Simulation summary

Task: estimate the r2SCAN+rVV10 result for atomic N adsorbed on GaN(0001) where three quarters of the top Ga atoms bear NH2 and one quarter bear NH3 (coverage 0.95 per nm²) (remark: the slab has an unscreened polarization field; at best metastable, as a reacted form is lower in r2SCAN+rVV10).
Answer: slab deformation energy 0.00 eV, adsorbate-slab interaction energy, excluding deformation energies -0.10 eV, non-local dispersion part of the adsorption energy -0.06 eV and zero-point vibrational energy difference upon adsorption 0.01 eV

Task: estimate the DFT-r2SCAN result for a substitutional S impurity at the O site (SO) in monoclinic ZnGaInO4 (P2/m) (with its cations ordered, on the O site with 1 Ga + 3 In neighbours at a mean 2.15 Å, net spin 1 μB at charge +1 and 0 μB at charge 0, in a metastable form at charge +1) (remark: one charge is never the lowest (negative U); one charge would lose its carrier to a band; such barriers missed their lab check, and real ones can be far lower).
Answer: classical thermal barrier for electron capture from the 1D configuration-coordinate model, starting charge state +1 0.82 eV and classical barrier to hole trapping by the defect in charge state 0, from configuration-coordinate curves 0.15 eV

Task: estimate the PBE0-D3(BJ)//ωB97X-D3(BJ) result for the gas-phase dissociation Si(OMe)3(OPh) → Si(OMe)2(OPh) + OCH3 (remark: not checked against measurements).
Answer: energy required to break the bond at T = 0 K 5.03 eV

Q: What does harmonic transition-state theory on RPBE//rev-vdW-DF2 give for the reaction MoI2* → MoI* + I* on Mo(110) precovered with 6.2 O per nm² (1.12 nm² cell) (remark: the layer rearranges into a higher form than its reference, and a lower one may exist)?
A: The log10(kf/s⁻¹) at 200 °C is 7.9, the log10(kf/s⁻¹) at 300 °C is 8.7, the log10(kf/s⁻¹) at 400 °C is 9.3 and the lg(k_rev/s⁻¹) at 300 °C, site-normalised, unit coverages is 12.7.

Task: estimate the PBE0-D3(BJ)//ωB97X-D3(BJ) result for the GeHBr⁻ + Br dissociation channel of electron attachment to an isolated GeHBr2 molecule (remark: not checked against measurements).
Answer: reaction threshold energy from thermochemistry at 0 K 0.72 eV

Task: estimate the RPBE result for an Al interstitial (Al_i) in monoclinic AlCu (C2/m) (cell with β = 125°) (remark: not checked against measurements; its lowest form is Al on Cu's site plus Cu interstitial).
Answer: defect formation energy (effective), E_f^eff, for the on-stoichiometry crystal at 300 °C 0.82 eV and pair binding energy (Al on Cu's site and Cu interstitial, positive means attraction) 0.09 eV

Task: estimate the transition-state theory on ωB97M-V//PBE0-D3(BJ) result for the gas-phase reaction NbCl5 + NH3 → NbCl4(NH2) + HCl (remark: not checked against measurements; the barrier from the reactants' complex may be much higher).
Answer: log10 of the pseudo-first-order rate coefficient (s⁻¹) at 200 °C under 100 Pa of the co-reactant -0.8, log10 of the pseudo-first-order rate coefficient (s⁻¹) at 300 °C under 100 Pa of the co-reactant -0.2 and log10 of the pseudo-first-order rate coefficient (s⁻¹) at 400 °C under 100 Pa of the co-reactant 0.3

Q: What does rev-vdW-DF2 on r2SCAN+rVV10 geometries give for one H2 molecule in amorphous hydrogenated silicon carbonitride (a-SiCN:H) containing 39 at.% hydrogen (Si36N22C28H54 model) (at one cell's bottleneck, centred 1.96 Å from the nearest atom of the undisturbed glass, closest contact H to H 1.84 Å) (remark: not checked against measurements; the glass is a bond-switching model)?
A: The Ea for permeation (highest transition state on the easiest route through the glass vs. the free gas) is 0.16 eV and the percolation barrier for diffusion through the glass, measured from the deepest site is 0.29 eV.